Mg₃SOSe [Cc, #9] was studied in LDA (remark: doubtful: it includes the strain energy of another functional's geometry), where its ΔE_mix vs. Cc Mg₃S₂Se and Cc Mg₃O₂Se equals 43.18 meV/atom.